{"formula": "Al2Lu", "sg": "Fd-3m", "case": "0.2 at.% excess Lu", "xc": "RPBE + dilute-defect thermodynamics", "remark": "the same calculation in r2SCAN missed its lab check on diffusion in compounds; a lower path may exist", "Q_eff (300 °C, Lu interstitial, formation + migration) [eV]": 5.13}